Calculations on Te substituting for Mo in MoO3-II in P21/m (1 in 8) with N12-SX yield a calculated largest Eg near the Fermi energy of 2.777 eV and a calculated energy gap between occupied and unoccupied states of 2.777 eV. In the lab, undoped MoO3 (α) shows a band gap of 3.0 eV (approximate, reported values vary from 2.7 to 3.2 eV).
With r2SCAN, we obtain for a neutral vacant N site (VN) (site 2 of 3) in anti-B-sesquioxide-type Mg3N2 (simulation box of 45 atoms) a mean outward relaxation of the nearest neighbours around the defect of 0.082 Å and a maximum change in position of a host atom of 0.214 Å.
Calculations on a (100) slab of CoMo2B2 in Immm, No. 71 (thickness t = 7.9 Å) with HSE06 (remark: doubtful: the cells may differ in a second way, such as a distortion that only some of them made, so their differences needn't come from the stated change) yield an average DOS within approximately ±0.2 eV of the Fermi level of 0.491 states/eV per atom.
Calculations on SnSrS2 in P21/m, No. 11 with LDA yield a calculated Eg of 0.5 eV.
With PBEsol, we obtain for Cd2Si2Sb3As in C2 an atomic volume of 28 Å³ per atom.
Calculations on Ba incorporated on the Ca sublattice (BaCa) in cotunnite-type CaF2 (25% Ba-doped) with HSE06 yield a calculated largest Eg near the Fermi energy of 9.101 eV and a calculated energy gap between occupied and unoccupied states of 9.101 eV. Measurements on undoped CaF2 (Fm-3m) find a band gap of 12.0 eV (approximate value).
With r2SCAN, we obtain for a neutral Zn-on-Mg antisite defect (ZnMg) (site 3 of 3) in Zn2CdMg3S6 in Cm, No. 8 (simulation box of 36 atoms) a calculated largest Eg near the Fermi energy of 2.694 eV and a calculated energy gap between occupied and unoccupied states of 2.694 eV.
Calculations on a neutral vacant Na site (VNa) in NaRb2AsF6 in Fm-3m, No. 225 (simulation box of 40 atoms) with MS1 yield a total spin magnetic moment of the cell of 1 μ_B and a highest spin magnetic moment among all atomic sites of 0.076 μ_B.
With BEEF-vdW, we obtain for Rb substituting for Fr in FrScSe2 in P63/mmc (1 in 8) (remark: doubtful: it includes the strain energy of another functional's geometry) a substitution energy of -0.2 eV.
Calculations on Bi2NiAu in P-3m1, No. 164 with SevenNet-l3i5 (machine-learned potential) yield an elastic constant C44 of 22.12 GPa, a ν_VRH of 0.389, an isotropic aggregate VP of 2.947 km s⁻¹, a speed of sound (shear waves, polycrystal) of 1.256 km s⁻¹ and a Debye temperature from elastic wave velocities of 148.8 K.
Calculations on Sc substituting for Sm in SmAg2Si2 in Fmmm (1 in 6) with PBEsol yield an a-axis length of 5.887 Å, a unit-cell edge length b of 5.891 Å, a lattice constant c of 10.54 Å, an average distance from the impurity site to the 16 nearest atoms of 3.237 Å and a relative change in volume per atom of -1.426 %.
Calculations on a 2D sheet of NiTeS in P3m1, No. 156 (4-layer) with r2SCAN (remark: doubtful) yield an electron work function of 4.5 eV.
Calculations on MoN2 in P-6m2, No. 187 with DSH yield a calculated largest Eg near the Fermi energy of 1.187 eV and a calculated energy gap between occupied and unoccupied states of 1.187 eV.
Calculations on Zr6N5 in C2/m, No. 12 with PET-MAD-S 1.6 (machine-learned potential) yield a min. optical phonon freq. at Γ (imag. as negative) of 155.5 cm^-1.
Calculations on a (010) slab of ordered W0.5Mo0.5 in Amm2, No. 38 (thickness t = 4.4 Å) with PBEsol (remark: doubtful) yield an average DOS within approximately ±0.2 eV of the Fermi level of 0.963 states/eV per atom.
Calculations on a (10-10) slab of ScS in P63/mmc, No. 194 (thickness t = 6.1 Å) with HSE06 (remark: doubtful: it includes the strain energy of another functional's geometry) yield a γ_surf of 0.9 J/m2.